Calculated properties

[phonons at Γ and the response to a field (r2SCAN)] WSc2O6 (P4_2/mnm, No. 136): static permittivity, as AMSET was given it = 34.2, polar phonon's effective energy = 84 meV
[QSGW] SbAsTe3 (C2/m): calculated band gap = 0.51 eV
[DFT-r2SCAN] ZnCu2GeTeS3 (Cm, No. 8): electronic permittivity = 9.70, lowest optical vibration at Γ = 72 cm⁻¹, highest vibration at Γ, with the longitudinal shift = 364 cm⁻¹, largest principal static permittivity = 12.8
[DFT-HSE06] Be2ZnBaO4 (P-62c, No. 190), carriers: electrons: least vertical distance from the electrons' band to the next, near its edge, in HSE06, up to 5 eV = 0.29 eV
[DFT-PBEsol] Hf3Si2 (P4/mbm, No. 127): phonon-limited resistivity at 300 K along the best direction = 25.60 μΩ cm, ratio of the highest to the lowest resistivity by direction = 1.37, phonon-limited resistivity at 77 K by Ziman's formula = 4.81 μΩ cm, rise of the phonon-limited resistivity with temperature at 300 K = 0.373 % per K, Drude lifetime of the electrons at 300 K = 11.0 fs, plasma energy in PBEsol = 3.77 eV
[G0W0@r2SCAN] VMg4O5 (I4/m, No. 87), start: r²SCAN: band gap by G0W0 from r2SCAN = 3.58 eV, least direct gap within one spin by G0W0 from r2SCAN = 3.58 eV, splitting of the conduction edge between the spins by G0W0 from r2SCAN = 0.00 eV, splitting of the valence edge between the spins by G0W0 from r2SCAN = 0.00 eV
[DFT-r2SCAN] Co15Mn2La2 (R-3m, No. 166): volume = 13.4 Å³ per atom
[r2SCAN, with independent particles] NiHf4As (I422, No. 97): film's extinction coefficient k at 193 nm = 2.03, film's refractive index n at 193 nm = 2.10, thickness for an optical density of 3 at 193 nm = 52 nm